DFT results

[r2SCAN] ordered Cs0.75K0.25F (Cmmm): electron mass (along c) = 0.48 m_e, electron mass (along b) = 0.51 m_e, electron mass (along a) = 0.52 m_e
[r2SCAN] LaMgNiAl (Amm2): states at the Fermi level = 0.43 per eV per atom
[r2SCAN+rVV10] AuPS2 (Cm): electron mass within layers = 0.31 m_e, electron density of states mass = 1.3 m_e, effective density of conduction states at 300 K = 3.9e+19 per cm³, distance to the next conduction band = 3.03 eV, hole mass = 0.85 m_e, hole mass within layers = 0.73 m_e
[r2SCAN] Zr2TaCo2 (Immm): nearest neighbours (Ta–Co) = 2.40 Å, nearest neighbours (Zr–Co) = 2.82 Å
[r2SCAN] HgIn8 (I4/mmm): electrons per atom (filled shells, Hg 5d) = 9.9, band centre from the Fermi level (filled shells, Hg 5d) = -7.45 eV, electrons per atom (filled shells, In 5s) = 1.3, band centre from the Fermi level (filled shells, In 5s) = -4.50 eV, electrons per atom (filled shells, In 5p) = 1.8, band centre from the Fermi level (filled shells, In 5p) = -3.61 eV
[r2SCAN] MgSi (Cmcm): field gradient Vzz (Mg) = -0.09 ×10²¹ V/m², field gradient's asymmetry (Mg) = 0.15, quadrupole coupling size (Mg) = 0.452 MHz, highest NQR line (Mg) = 0.135 MHz, field gradient Vzz (Si) = 0.76 ×10²¹ V/m², field gradient's asymmetry (Si) = 0.85
[r2SCAN] Ag2MgPdF6 (C2/m): electron mass (along b) = 2.9 m_e, electron mass (normal to the ab plane) = 35 m_e
[r2SCAN] Li3Rh2Zn (Fddd): field gradient Vzz (Rh) = 4.45 ×10²¹ V/m², field gradient's asymmetry (Rh) = 0.67, field gradient Vzz (Zn) = -5.05 ×10²¹ V/m², field gradient's asymmetry (Zn) = 0.45, quadrupole coupling size (Zn) = 14.9 MHz, highest NQR line (Zn) = 4.31 MHz
[r2SCAN+U] K2UI5 (Pnma): other spins edge below the valence band top = 1.17 eV, other spins edge above the conduction band bottom = 0.64 eV
[r2SCAN] Y2RhZn3 (Cm): elastic constant (C46) = 13.7 GPa
[r2SCAN+rVV10] CdTe (P6422): elastic constant (C11) = 68.3 GPa, elastic constant (C12) = 31.8 GPa, elastic constant (C13) = 39.4 GPa, elastic constant (C33) = 78.4 GPa, elastic constant (C44) = 19.9 GPa
[r2SCAN] Nb2RuSi2 (P4/mbm): elastic constant (C11) = 399 GPa, elastic constant (C12) = 161 GPa, elastic constant (C13) = 134 GPa, elastic constant (C33) = 324 GPa, elastic constant (C44) = 130 GPa, elastic constant (C66) = 160 GPa